1. HfSi$_4$C$_5$ (space group R3m, no. 160): MACE-MPA-0 (machine-learned potential) (remark: without LO-TO splitting) highest Γ-point phonon frequency 811 cm^-1
2. Mg2CdZnO4 (space group P3m1): DFT (PBEsol) (remark: without LO-TO splitting) highest Γ-point phonon frequency 610 cm^-1
3. TaMoCo5Ru (space group P4/mmm): DFT (PBEsol) (remark: without LO-TO splitting) highest Γ-point phonon frequency 270 cm^-1
4. Ba$_3$Sc$_2$Bi$_4$ (space group C2/m, no. 12): PET-MAD-S 1.6+D3(BJ) (machine-learned potential) (remark: without LO-TO splitting) highest Γ-point phonon frequency 261 cm^-1
5. Hf$_4$Zr$_2$CoBi$_2$ (space group Amm2, no. 38): DFT (PBEsol) (remark: without LO-TO splitting) highest Γ-point phonon frequency 204 cm^-1
6. HgN$_2$ (space group C2/m, no. 12): DFT (PBEsol) (remark: without LO-TO splitting) highest Γ-point phonon frequency 2343 cm^-1
7. VAu (space group P4/mmm, no. 123): DFT (PBEsol) (remark: without LO-TO splitting) highest Γ-point phonon frequency 236 cm^-1
8. WPdTe3Se (space group P3m1): PET-OMAD-S (machine-learned potential) (remark: without LO-TO splitting) highest Γ-point phonon frequency 216 cm^-1